amorphous mixed oxide of indium, gallium and zinc in the atomic proportions 2:3:1, Ga atom (bonded to 5 O at 1.87 to 2.10 Å), defect-free, quenched sample 8 by r2SCAN with semicore states (remark: such values missed their lab check; a learned potential made the glass; the sign means little, as η is near 1) -> ⁷¹Ga quadrupolar coupling constant C_Q -15.1 MHz
α-cristobalite SiO2(101) with 4.9 single silanols per nm², reaction O-SbCl2* + H → O-SbCl* + HCl (ligand's removal by a hydrogen atom; following O-H* + SbCl3 → O-SbCl2* + HCl; the grafted Sb is bonded to one O of the surface), 1.63 nm² cell by transition-state theory on HSE06-D3(BJ)//r2SCAN+rVV10 (remark: not checked against measurements) -> log10 of the reaction rate per free site in s⁻¹ from the gas at 1 Torr and 100 °C 3.4, log10 of the reaction rate per free site in s⁻¹ from the gas at 1 Torr and 200 °C 3.8, log10 of the reaction rate per free site in s⁻¹ from the gas at 1 Torr and 300 °C 4.1, log10 of the reaction rate per free site in s⁻¹ from the gas at 1 Torr and 400 °C 4.3